cubic PtCuAgSb in F-43m, no. 216
functional: GGA-PBEsol
remark: without LO-TO splitting
highest optical phonon frequency at Γ: 141 cm⁻¹

rhombohedral In3AlP3Sb in R3m, no. 160
functional: HISS+SOC
theoretical energy gap: 0.15 eV

half-Heusler TiPtGe in F-43m, at 3 GPa
functional: HSE
theoretical energy gap: 1.68 eV

Al2TeSe4 in I4/m, at 1 GPa
functional: r²SCAN
volume strain εV: -4.296 %

rhombohedral Cd4MgSe2Te3 in R3m, no. 160
functional: GGA-PBEsol
remark: without LO-TO splitting
highest optical phonon frequency at Γ: 297 cm⁻¹

rhombohedral PbSnSSe in R3m, no. 160
functional: GLLB-SC
remark: doubtful: the gap is so narrow that the bands may be inverted
electron band mass: 0.11 m₀

rhombohedral ScInSSe in R3m, no. 160
functional: optB88-vdW
remark: doubtful: the gap is so narrow that the bands may be inverted
directionally averaged hole effective mass (harmonic mean): 0.289 m₀

CaY2Al9 in R-3m
functional: SevenNet-l3i5 (machine-learned potential)
Hill-averaged shear modulus GH: 19.27 GPa
E_VRH: 52.72 GPa
elastic tensor component C11: 94.39 GPa
elastic tensor component C12: 55.10 GPa
elastic tensor component C13: 48.97 GPa
elastic tensor component C33: 104.7 GPa